DFT results

According to a collision-limit estimate on CCSD(T)//PBE0-D3(BJ), the gas-phase reaction CoCl3 → CoCl2 + Cl (remark: not checked against measurements; a large T1 diagnostic) has an upper bound on log10(k∞/s⁻¹) at 200 °C of -4.3, an upper bound on log10(k∞/s⁻¹) at 300 °C of -0.8 and an upper bound on log10(k∞/s⁻¹) at 400 °C of 1.7.

According to HSE06 on r2SCAN geometries, an O atom (bonded to 1 In, 2 Ga and 1 Zn; 2.52 Å from the defect) at interstitial H (charge +1; as a hydroxyl; nearest metals Ga at 2.4 Å, In at 2.5 Å, Ga at 2.5 Å, Zn at 2.6 Å and Ga at 2.9 Å) in amorphous In-Ga-Zn oxide (In:Ga:Zn = 2:2:1) (remark: such values missed their lab check; a learned potential made the glass) has a C_Q (e²qQ/h) of ¹⁷O of -3.31 MHz.

According to rev-vdW-DF2 on r2SCAN+rVV10 geometries, one CO molecule in non-crystalline SiBCN with 8 atom % H (represented by Si28B24N54C8H10) (at the bottleneck window of one cell, a ring made up of 8 Si, 3 B and 11 N, centered 2 Å from the nearest atom of the guest-free glass, shortest contact r(O···H) = 2.20 Å) (remark: not checked against measurements; the glass is a bond-switching model; for the intact gas, which may also react with the glass) has an ETS − E_gas for permeation (TS: highest point of the easiest path through the glass, gas: free-gas reference state) of 1.14 eV.

According to r2SCAN+rVV10, one Ne atom in ZrO2 with an amorphous structure (most favorable site in one cell, center to nearest glass atom 2.37 Å before insertion, shortest contact after insertion 2.44 Å for Ne–O, no thermal motion) (remark: a learned potential made the glass) has a highest harmonic normal-mode frequency of the gas species with the glass network fixed of 250 cm-1, a harmonic wavenumber ν̃ of the 2nd highest guest mode in a rigid glass matrix of 180 cm-1 and a harmonic vibrational frequency of the guest's 3rd highest mode with the glass atoms frozen of 100 cm-1.

According to LDA, a parallel bilayer of HfSe2 on GaSe sliding from AbbA BcA to AbbA CaB stacking (sites lettered from the bottom, anions in capitals, strained to a common lattice) (remark: not checked against measurements) has a peak interlayer shear stress (out of AbbA BcA stacking) of 425 MPa.

At the ωB97X-D3(BJ) level, gaseous RhCp(C2H4)2 (name: (cyclopentadienyl)bis(ethylene)rhodium) shows a min. Rh-C distance (centre to ligand) of 2.104 Å, a maximum centre-to-ligand Rh–C distance of 2.278 Å, a C2H4-Rh-C2H4 angle of 96 degrees and a C2H4-Rh-Cp angle of 132 degrees.

According to RPBE on rescaled r2SCAN geometries, a free-standing 3.11 nm thick (111) film of Ir in Fm-3m (14 atomic layers, with 7.8 H atoms/nm² adsorbed in an ordered layer on the top face, 300 K, current along [10-1]) (remark: not checked against measurements) has a ballistic-limit G/W (chemical potential shift Δμ = -0.2 eV) of 58.3 G₀/nm, a ballistic-limit G/W (chemical potential shift Δμ = -0.1 eV) of 58.1 G₀/nm, a ballistic-limit G/W (chemical potential shift Δμ = +0.1 eV) of 59.3 G₀/nm and a ballistic-limit G/W (chemical potential shift Δμ = +0.2 eV) of 58.0 G₀/nm.

According to DLPNO-CCSD(T)/CBS//B3LYP-D4 plus ωB97M-V/SMD solvation, the cleavage of the Si–O bond by aqueous OH⁻ in the Si(OH)3-OSi(OH)3 cluster model of SiO2 (3 extra explicit H2O, [etchant] = 1 M, associative pathway) (remark: this method missed its lab check) has a relative Gibbs energy of the pre-reactive complex (25 °C, separated reactants as zero) of -24.9 kJ/mol, a Gibbs free energy of the first transition state (Si-O bond formation and H transfer) relative to the separated reactants at 25 °C of 21.3 kJ/mol, a relative Gibbs energy of the intermediate adduct (25 °C, separated reactants taken as zero) of -4.6 kJ/mol, a relative free energy of TS2 at 25 °C (Si-O cleavage, separated reactants taken as zero) of 19.7 kJ/mol and a Gibbs free energy of the product complex relative to the separated reactants at 25 °C of -14.4 kJ/mol.

At the RPBE on r2SCAN geometries level, vacancy-mediated Mo diffusion in AlNi in Pm-3m (replacing aluminum, paired with a vacancy on the Al sublattice, rich limits from elemental solids or vacancy formation energy falling to zero, secondary compounds ignored) (remark: the same calculation in r2SCAN missed its lab check; diffusion in real samples may be far faster) shows an Ea for diffusion, equilibrium cv, Ni-rich of 2.59 eV and an Ea for diffusion, equilibrium cv, Al-rich of 3.63 eV.

At the HSE06 level, an O atom (bonded to 2 Si at 1.65 to 1.66 Å with an angle of 141°; 2.1 Å from the defect's centre; 0.1 Å into the Si from the Si/SiO2 interface at the channel's upper face) at a Si dangling bond (backed by two Si and one O) with added F (charge 0; 0.2 Å into the Si from the Si/SiO2 interface at the channel's upper face) in a stack of HfO2/SiO2 on Si(001) (remark: one small model of the interface) shows a ground-state O partial charge from intrinsic atomic orbitals of -0.89 e.

At the r²SCAN level, N_i in NiSi in Pnma (most stable position, N coordination: 2 Si + 3 Ni, N source: N2(g)) (remark: not checked against measurements) shows an E_sol (no ZPE) of 1.86 eV and an E_sol (with ZPE) of 1.89 eV.

According to HSE06 on r2SCAN geometries, an O atom (bonded to 1 In and 2 Ga; to 2 In and 1 Ga without the defect; 3.58 Å from the defect) at an O vacancy holding one H (charge -1; as H on metal; the missing O was bonded to 1 In and 2 Ga; nearest metals In at 1.5 Å, Ga at 1.7 Å, Ga at 2.7 Å, Ga at 3.5 Å and In at 3.7 Å) in amorphous In-Ga-O with In:Ga = 1:1 (remark: such values missed their lab check; a learned potential made the glass; metals trap two of the electrons, and in HSE06 such forms are almost never as stable as charge +1) has a C_Q (e²qQ/h) of ¹⁷O of 4.18 MHz.

According to rev-vdW-DF2 with HSE06 band edges, Au_Ga in corundum-type Ga2O3 (chemical potentials referenced to the elemental phases) (remark: not checked against measurements) has a defect formation energy with EF halfway between the VBM and CBM of 6.53 eV and a preferred defect charge q with the electron chemical potential at mid-gap of 1 e.

At the rev-vdW-DF2//r2SCAN+rVV10 level, the removal of one surface atom as RuF3(g) on O-precovered Ru(0001) (θ_O = 0.25 ML, hcp hollows, 2×2) with F adsorbed at 11.9 atoms/nm² (cell area 1.01 nm²) (remark: not checked against measurements; a rebuilt layer, which a real surface needn't reach; an upper bound) shows a removal energy of the most easily removed site found, with surface species providing any ligands of 3.87 eV.

According to ωB97M-V//PBE0-D3(BJ), the gas-phase reaction InEtCl2 → InCl2 + Et (remark: not checked against measurements) has a ΔH_diss(298 K) of the bond of 245.8 kJ/mol, a Gibbs free energy change of the reaction at 298 K and 1 bar of 193 kJ/mol, a Gibbs free energy change of the reaction at 500 K and 1 bar of 155 kJ/mol and a Gibbs free energy change of the reaction at 700 K and 1 bar of 118 kJ/mol.

At the LAK on r2SCAN geometries level, an O atom (neighbours Ga at 1.87 Å (which has 3 O), Ga at 1.88 Å (5 O), Zn at 2.26 Å (5 O), Zn at 2.37 Å (5 O); 2.94 Å from the defect) at an O vacancy holding one H (charge 0; as H on metal; the missing O was bonded to 1 In and 2 Ga; nearest metals Ga at 1.6 Å, Ga at 1.9 Å, In at 2.5 Å, Zn at 3.3 Å and In at 3.5 Å) in amorphous 1:3:2 indium-gallium-zinc oxide (remark: not checked against measurements; a learned potential made the glass; it may ionize in a larger cell; this form is never the stable one in HSE06) shows a ¹⁷O Fermi contact term of -75.3 MHz, a ¹⁷O hyperfine tensor eigenvalue closest to zero of -67.7 MHz, an intermediate-magnitude principal value of the ¹⁷O hyperfine tensor of -68.0 MHz and a ¹⁷O HFC tensor principal value of greatest magnitude of -90.4 MHz.